We ran optB88-vdW//r2SCAN+rVV10 on the reaction O-[C4H12NSi]* + MoCp2H2 → O-MoH(C5H5)2* + [C4H12NSi]H (MoCp2H2 = bis(cyclopentadienyl)dihydridomolybdenum) at a full inhibitor layer of bis(dimethylamino)dimethylsilane (bound by SiMe2(NMe2)2 + H* → SiC4H12N* + C2H7N; 2.1 per nm²), less one molecule per cell, on OH-terminated amorphous SiO2 (4.1 OH nm⁻²) (lateral cell area: 1.45 nm²) (remark: not checked against measurements; an unconfirmed saddle; one patch of a glass that a learned potential made; the reference layer relaxed to a lower form; the slab has a lower form) and found that its transition-state energy referenced to the reactants at infinite separation is 1.83 eV and its barrier height measured from the adsorbed state is 2.85 eV.
When the reaction [C2H5O]* + Hf(MeCp)2Me(OMe) → Me* + [C2H5O]Hf(MeCp)2(OMe) (Hf(MeCp)2Me(OMe) = methoxo(methyl)bis(methylcyclopentadienyl)hafnium) at a full inhibitor layer of ethanol (bound by EtOH → C2H5O* + ½ H2; 6.7 per nm²), less one molecule per cell, on bare W(110) (1.48 nm² cell) is calculated with r2SCAN+rVV10 (remark: not checked against measurements; a higher saddle may lie on the way; an inhibitor lifts off the surface, over an unknown barrier; includes a rearrangement of the surface; the reference layer relaxed to a lower form; the top may be a constrained point on the way into the layer), the transition-state energy referenced to the reactants at infinite separation is 2.11 eV.
We ran rev-vdW-DF2//r2SCAN+rVV10 on the reaction Ru(EtCp)2 → C14H17Ru* + H* (by C-H scission; Ru(EtCp)2 = bis(ethylcyclopentadienyl)ruthenium) at a full inhibitor layer of bis(dimethylamino)dimethylsilane (bound by SiMe2(NMe2)2 → SiC6H17N2* + ½ H2; 1.9 per nm²) on bare (0001) face of ruthenium (lateral cell area: 1.57 nm²) (remark: not checked against measurements; an unconfirmed saddle; the inhibitors move aside, over an unknown barrier) and found that its transition-state energy referenced to the reactants at infinite separation is 0.38 eV, its barrier height measured from the adsorbed state is 1.02 eV and its change in transition-state energy due to the inhibitor (inhibited − uninhibited, most favorable site on each) is 2.21 eV.
We ran PBE0-D3(BJ) on r2SCAN+rVV10 geometries on the reaction Si-O + H2 → Si-H + H-O of one molecule with one Si-O bond in OSG (SiCOH) with a Si-CH2-Si to Si-O-Si ratio of 1:3 (Si32C16O48H32 cell) (average of 3 typical bonds) (remark: barely checked against measurements; the glass is a bond-switching model; probably about 0.2 eV too low, to judge by coupled cluster on molecules) and found that its transition state energy E_TS (referenced to the free gas and pristine glass) is 2.76 eV and its reaction barrier measured from the molecule's most stable state beside the bond is 2.86 eV.
When the reaction Ru(dmbd)(CO)3 → Ru(CO)3* + dmbd* (Ru(dmbd)(CO)3 = tricarbonyl(2,3-dimethylbutadiene)ruthenium) at a full inhibitor layer of butylphosphonic acid (bound by BuPO3H2 → PC4H10O3* + ½ H2; 5.4 per nm²), less one molecule per cell, on bare (111) face of copper (lateral cell area: 1.48 nm²) is calculated with rev-vdW-DF2//r2SCAN+rVV10 (remark: not checked against measurements; a surface atom is drawn up, over an unknown barrier; from a constrained structure, not a true saddle; the inhibitors move aside, over an unknown barrier; the reference layer relaxed to a lower form), the transition-state energy referenced to the reactants at infinite separation is 3.26 eV and the barrier height measured from the adsorbed state is 3.63 eV.
When the reaction [C5H9O2]* + MoO2Cl2 → Cl* + [C5H9O2]MoO2Cl* at a full inhibitor layer of pivalic acid (bound by tBuCOOH → C5H9O2* + ½ H2; 3.9 per nm²), less one molecule per cell, on clean (100)-oriented TiN surface (lateral cell area: 1.78 nm²) is calculated with r2SCAN+rVV10 (remark: not checked against measurements; a higher saddle may lie on the way; an unconfirmed saddle; other bonds change too), the transition-state energy referenced to the reactants at infinite separation is 1.27 eV.
When the reaction O-H* + SiH3(nBu) → O-SiH2(nBu)* + H2 (SiH3(nBu) = butylsilane) on OH-terminated amorphous Al2O3 (7.2 OH nm⁻²) (lateral cell area: 1.11 nm²) is calculated with r2SCAN+rVV10 (remark: this method missed its lab check on barriers; a higher saddle may lie on the way; one patch of a glass that a learned potential made; the slab has a lower form), the transition-state energy referenced to the reactants at infinite separation is 0.02 eV.
When the reaction Mo(NMe2)4 → C8H23MoN4* + H* (by C-H scission; Mo(NMe2)4 = tetrakis(dimethylamido)molybdenum) at a full inhibitor layer of acetylacetone (enol) (bound by Hacac → C5H7O2* + ½ H2; 3.3 per nm²), less one molecule per cell, on bare Mo(110) (1.54 nm² cell) is calculated with r2SCAN+rVV10 (remark: not checked against measurements; an unconfirmed saddle), the transition-state energy referenced to the reactants at infinite separation is 0.06 eV, the barrier height measured from the adsorbed state is 0.98 eV and the change in transition-state energy due to the inhibitor (inhibited − uninhibited, most favorable site on each) is 4.00 eV.
We ran r2SCAN+rVV10 on the reaction [C4H9S]* + MoCl5 → Cl* + [C4H9S]MoCl4 at a full inhibitor layer of butanethiol (bound by BuSH + OH* → C4H9S* + H2O; 4.1 per nm²), less one molecule per cell, on amorphous WO3 with an OH density of 4.1 nm⁻², as a model of native W oxide (lateral cell area: 1.46 nm²) (remark: not checked against measurements; from a constrained structure, not a true saddle; one patch of a glass that a learned potential made) and found that its transition-state energy referenced to the reactants at infinite separation is 0.05 eV and its barrier height measured from the adsorbed state is 1.39 eV.
When the reaction Si-O + H2O → Si-OH + H-O of one molecule with one Si-O bond in glassy MgSiO3 (average of 3 typical bonds) is calculated with PBE0-D3(BJ) on r2SCAN+rVV10 geometries (remark: barely checked against measurements; a learned potential made the glass; probably about 0.2 eV too low, to judge by coupled cluster on molecules; the search is unsure in glasses with a metal; at some sites the attacked bond doesn't fully break), the transition state energy E_TS (referenced to the free gas and pristine glass) is 1.34 eV.
When the reaction O-H* + MoOF4 → O-MoOF3* + HF on hydroxylated monoclinic ZrO2 (-111) surface with a bridging OH density of 4.5 nm⁻² (lateral cell area: 1.33 nm²) is calculated with ωB97M-V//r2SCAN+rVV10 (remark: r2SCAN+rVV10 missed its lab check on barriers; a lower path may exist), the transition-state energy referenced to the reactants at infinite separation is -2.22 eV.
When the reaction O-H* + Ru(EtCp)2 → O-Ru(EtCp)* + EtCpH (Ru(EtCp)2 = bis(ethylcyclopentadienyl)ruthenium) at a full inhibitor layer of acetylacetone (enol) (bound by Hacac + OH* → C5H7O2* + H2O; 3.3 per nm²) on OH-terminated amorphous HfO2 (6.7 OH nm⁻²) (lateral cell area: 1.19 nm²) is calculated with rev-vdW-DF2//r2SCAN+rVV10 (remark: not checked against measurements; a higher saddle may lie on the way; a surface atom is drawn up, over an unknown barrier; an unconfirmed saddle; one patch of a glass that a learned potential made), the transition-state energy referenced to the reactants at infinite separation is 3.46 eV and the change in transition-state energy due to the inhibitor (inhibited − uninhibited, most favorable site on each) is 2.64 eV.